Computed values

| Crystal | Space group | Method | Remark | Magnetization M [μB/atom] |
|---|---|---|---|---|
| CrVO4 (chromium orthovanadate) | Pna21, No. 33 | r²SCAN+U | - | 0.50 |
| Pr5Si3O9N3 | P63/m | r²SCAN | 4f moments left out | 0.00 |